Computed values

We ran r2SCAN+rVV10 on SnScBiO₅ in Cc and found that its energy of formation is -2.32 eV per atom. We ran GGA-PBEsol on Zr₃O in P6/mmm and found that its density is 6.85 g/cm³, its energy above competing phases is 65 meV/atom and its states at Fermi level is 0.35 per eV per atom. When TiBa₂SiP₄ in C2 is calculated with r²SCAN, the net moment is 0.00 μB per atom. We ran HSE on MgAl2SiN4 in Pmn21 and found that its calculated band gap is 5.68 eV. We ran r2SCAN+rVV10 on Ta₂ZrO₇ in Ima2 and found that its density is 7.69 g/cm³, its energy above competing phases is 46 meV/atom and its cohesive energy is 7.55 eV/atom. When Mn₂Mg₃N₄ in I4/mmm is calculated with r²SCAN, the largest atomic moment is 3.02 μB, the magnetisation is 0.00 T, the size of the spin polarisation at Fermi level is 0.00 % and the lead of parallel spins over the best other order is -54 meV per magnetic atom. When Cs2Ag2CdAs2 in C2/m is calculated with HSE, the calculated band gap is 2.24 eV. We ran r2SCAN+rVV10 on SnBiYO₆ in P321 and found that its calculated least direct gap is 2.26 eV.